## GaAs(110) (clean surface), Cl atom (bonded to Cl, and to Ga of the surface) of intact adsorbed Cl2, adsorption density 0.74 nm⁻²
HSE06 ΔSCF on r2SCAN+rVV10 geometries results
remark: not checked against measurements; at best metastable, as a reacted form is lower; less sure, as electrons probably drifted into a level that the hole pulls down
Cl 2p3/2 BE shift (reference: Cl attached to Cl in Cl₂ vapor): -3.87 eV

## Li at the Σ5 (310)[001] symmetric tilt grain boundary in fcc Cu, substituting on the most compressed Cu site, one solute atom per 0.81 nm²
r2SCAN results
remark: this method missed its lab check
energy of the segregated solute minus that of the solute on a substitutional site in bulk Cu: 0.06 eV

## oxygen interstitial (O_i) in amorphous Ga-Zn oxide with Ga:Zn = 2:1, at a site where it rests at charge 0 as a peroxide ion, with O bonded to Ga at 1.90 Å, and O bonded to Zn at 2.05 Å, Zn at 2.08 Å, Ga at 2.19 Å, Fermi level at the conduction band minimum, against ½O2
DD-PBE0 results
remark: a learned potential made the glass; not checked against measurements, and a related check on crystals missed; one site in one model
formation energy at charge 0: 0.87 eV

## β-Si3N4(0001) with 6.0 Si-H and 6.0 NH per nm², O atom (in OH; bonded to H, and to Si of the surface; donating an H bond to N) of reacted O3 (split into OH (with H from the slab, on Si), O (on Si) and O (on N)), adsorption density 0.67 nm⁻²
HSE06 ΔSCF on r2SCAN+rVV10 geometries results
remark: not checked against measurements; other products may be lower
O 1s BE shift (reference: O attached to O in O₃ vapor): -5.26 eV

## amorphous Ga2O3, O atom (bonded to 2 Ga; 3.00 Å from the defect) at interstitial H (charge +1; as a hydroxyl; nearest metals Ga at 2.4 Å, Ga at 2.5 Å, Ga at 2.7 Å, Ga at 3.0 Å and Ga at 3.5 Å)
r2SCAN results
remark: not checked against measurements; a learned potential made the glass; includes a lasting rearrangement of the glass; without the cell's charged background, about 0.2 eV higher per unit of positive charge; with the core hole its sign may differ
O 1s binding energy shift in the initial-state approximation, relative to the O mean in the pristine film: -1.07 eV
initial-state O 1s core-level binding energy shift relative to the same atom in the defect-free structure: 0.03 eV

## α-quartz SiO2 [P3221], S on O's site next to Zr on Si's site, charge +3, spin 1/2, about C1 symmetry, nucleus: Si with 3 O at 1.59 Å and 1 S at 2.34 Å, 2.34 Å from the atom with the most spin
HSE06 results
spin density integrated over the atom's Voronoi cell: -0.001 electrons
local s-channel spin population (PAW-sphere projection): -0.002 electrons
Np↑ − Np↓ in the atom's PAW sphere: -0.004 electrons

## a 6-atom Pd cluster on a free monolayer of MoS2, with one top S in 16 missing, lowest form found, unreacted with the surface
r2SCAN+rVV10 results
remark: this method missed its lab check; this method wrongly makes the bulk metal magnetic
formation energy per atom relative to the bulk metal: 1.01 eV

## Ge-I, (Fᵢ + S(Ge)) complex, spin magnetic moments of 1 and 0 μB in charge states 0 and -1, respectively
HISS results
remark: one charge is never the lowest (negative U); it has rearranged away from the named sites
generalized coordinate change ΔQ, charge states 0/-1: 6.50 amu^½ Å
maximum ionic displacement between the 0 and -1 charge states: 0.77 Å

## initially bare Cu2O(111), after adsorbing 0.8 HBr per nm², 1.24 nm² cell
r2SCAN+rVV10 results
remark: a rebuilt layer, which a real surface needn't reach; its electronic state is in doubt
mean net atomic charge (Bader) of added H with 1 O neighbours: 0.58 e
average H–O bond length of added H bonded to 1 O: 0.965 Å

## TiCl₄* + Si* → SiCl* + TiCl₃* on Ti₅Si₃(0001) (mixed Si/Ti termination)
rev-vdW-DF2 results
remark: this method missed its lab check; the program warned about an electronic state; only an estimate, as no saddle converged
E_act vs. separately adsorbed reactants: 0.60 eV

## wurtzite OZn, (V(O) + S(O)) complex, spin magnetic moments of 0 and 1 μB in charge states +2 and +1, respectively, metastable in charge state +1
r2SCAN results
remark: one charge is never the lowest (negative U); such values missed their lab check
reorganization energy in charge state +2, from the optimized geometry of charge state +1: 1.15 eV
electron–phonon coupling strength (Huang–Rhys factor) in charge state +2, from the geometry of charge state +1: 78
ħΩ (charge +2, +2/+1 configuration coordinate): 13 meV
ħΩ (charge +1, +2/+1 configuration coordinate): 13 meV

## O3 adsorbed on bare WC(0001), ending in W, coverage 1.14 per nm², reacted: split into 3 × O (on W), 2 O-O bonds opened
r2SCAN+rVV10 results
length of the shortest adsorbate-to-surface O-W bond: 2.04 Å

## a-InGaZnO₄ with 6.9 surface OH sites per nm², band of the O-H stretch of weakly hydrogen-bonded OH bonded to two Zn (the lower in wavenumber of 2 such; one mode per cell) at the reacting site before the step O-MoO2Cl* + H2O → O-MoO2(OH)* + HCl (earlier: MoO2Cl2 binds at O-H and loses Cl as HCl), lateral cell size 1.2 nm²
r2SCAN+rVV10 results
remark: such values missed their lab check in r2SCAN+rVV10; one small patch, and a learned potential made the glass
band position (harmonic approximation): 3688 cm-1
harmonic vibrational frequency upon H-to-D isotopic substitution: 2684 cm-1

## MgO with a hydroxylated (111) face carrying bridging OH at an areal density of 13.1 nm⁻², surface O atom (bonded to 3 Mg, and to W of the adsorbate; 0.4 Å above the adsorbate-free surface's top heavy atom) beside intact adsorbed WF6, adsorption density 1.09 nm⁻²
r2SCAN+rVV10 results
remark: at best metastable, as a reacted form is lower; a bond of the surface opens
shortest O-Mg bond distance: 2.20 Å
longest O-Mg bond distance: 2.30 Å
distance from surface O to the bonded W atom of the adsorbate: 1.84 Å

## amorphous In-Ga-O with In:Ga = 1:2, Ga atom (bonded to 4 O; 3.76 Å from the defect) at interstitial H (charge -1; as H on metal; nearest metals Ga at 1.7 Å, In at 2.1 Å, Ga at 2.5 Å, Ga at 3.1 Å and Ga at 3.4 Å)
LAK on r2SCAN geometries results
remark: such values missed their lab check; a learned potential made the glass; usually not the lowest form at this charge; the sign means little, as η is near 1
⁷¹Ga quadrupolar coupling constant C_Q: 11.9 MHz

## clean Rh(111), C atom (in C8H13Pt; bonded to 3 H and C) of the adsorbed product of the step Pt(MeCp)Me3 → Pt(MeCp)Me2* + Me*, adsorption density 1.01 nm⁻²
RPBE ΔSCF on r2SCAN+rVV10 geometries results
remark: its lab check passed, but had no case like this; the product may have lower forms
C 1s binding energy (referenced to the Fermi level, calibrated to one measured line): 284.45 eV

## amorphous HfO2 on amorphous SiO2, O atom (bonded to 4 Hf at 2.06 to 2.65 Å; 2.5 Å from the defect's centre; 5.2 Å into the amorphous HfO2 from the interface) at interstitial H (charge +1; 4.0 Å into the amorphous HfO2 from the interface) in a stack
r2SCAN ΔSCF on HSE06 geometries results
remark: atoms' shifts narrowly missed their lab check; one small model of the interface; includes a wider rearrangement of the stack
ΔEB(O 1s) referenced to the average line position inside the a-HfO₂ layer without the defect: -0.24 eV

## baddeleyite-type HfO₂, (S(O) + Ca(Hf)) complex, charge +1, spin 1/2, on the O site with 3 Hf at a mean 2.08 Å, about C1 symmetry, nucleus: Hf with 6 O at 2.02 to 2.20 Å and 1 S at 2.50 Å, 2.5 Å from the atom with the most spin
HSE06 results
remark: this charge is never the stable one; the isotropic part lacks core polarization
principal component of A(¹⁷⁷Hf) with the smallest absolute value: -8.93 MHz
hafnium-177 hyperfine interaction tensor eigenvalue with the middle absolute value: -10.5 MHz
principal component of A(¹⁷⁷Hf) with the largest absolute value: -11.7 MHz

## amorphous In-Zn-O with In:Zn = 1:2, O atom (bonded to 2 In and 2 Zn; 2.91 Å from the defect) at interstitial H (charge -1; as a hydroxyl; nearest metals Zn at 2.2 Å, Zn at 2.2 Å, Zn at 2.6 Å, In at 2.7 Å and In at 2.9 Å)
r2SCAN results
remark: such values missed their lab check; a learned potential made the glass; it may ionize in a larger cell; metals trap two of the electrons, and in HSE06 such forms are almost never as stable as charge +1
¹⁷O QCC (C_Q): -1.80 MHz
quadrupolar asymmetry parameter ηQ: 0.15

## CH₂CC(O)O(ads) → CHCC(O)O(ads) + H(ads) on the Ir(100) surface
rev-vdW-DF2 results
remark: not checked against measurements
reaction energy for separately adsorbed reactants and products: -0.19 eV

## cleavage of the W–O bond by HF in water for the WO₂(OH)-OWO₂OH cluster model of WO₃, explicit solvation by 6 further H2O, 1 mol dm⁻³ etchant, mechanism in which the metal first coordinates the new ligand
PBE0-D3(BJ)/SMD//B3LYP-D4 results
remark: this method missed its lab check; the metal has fewer neighbors than in many solids, so may react far more easily than its film; the metal may hold too few waters; ωB97M-V's barriers on metals are below measured ones; forms with a further bridge, which can be much lower, were left out
Gibbs free energy of activation ΔG‡ at 25 °C for the greatest climb from the reactants or any previously reached minimum: 52.2 kJ/mol
log10 of the pseudo-first-order Eyring rate constant per bond in s⁻¹ at 25 °C and 1 mol/L etchant: 3.6

## AlSb [F-43m, no. 216], vacancy on the Sb sublattice, charge state +1
r2SCAN results
remark: a lower structure may have been missed; this charge state may not be the stable one
d(vac–Al) for the 2 Al atoms closest to the vacancy: 2.15 Å
distance of the 3rd through 4th nearest aluminum atoms from the vacant lattice site: 3.14 Å

## C interstitial near the nitrided SiO₂/4H-SiC interface on the polar faces, 0.6 Å into the amorphous SiO2 from interface 2, the C face, (000-1), of 4H-SiC against nitrided SiO2, bonded to 2 C at charge +2, bonded to 1 C + 3 Si at charge -2
HISS results
remark: one site in one model; one charge is only metastable; includes a wider rearrangement of the stack; its depth differs with its charge; the same calculation in HSE06 missed its lab check
thermodynamic transition level ε(-1/-2) relative to the 4H-SiC valence band maximum: 4.91 eV

## amorphous In-Ga oxide (In:Ga = 1:1), O atom (neighbours Ga at 1.90 Å (which has 4 O), Ga at 1.93 Å (4 O), Ga at 1.98 Å (5 O); 2.38 Å from the defect) at an O vacancy (charge 0; the missing O was bonded to 3 Ga; nearest metals Ga at 1.5 Å, Ga at 1.6 Å, Ga at 2.4 Å, In at 3.4 Å and Ga at 3.4 Å), 1 eV broadening, energy scale calibrated to ZnO's measured peak
r2SCAN with half a core hole results
remark: such values missed their lab check; a learned potential made the glass
onset energy of the oxygen K-edge NEXAFS spectrum at the 0.25 Mb level: 532.57 eV
center of mass of the O K-edge XAS spectrum between 528 and 548 eV: 538.80 eV
X-ray energy at which the O K-edge absorption has its only peak: 537.0 eV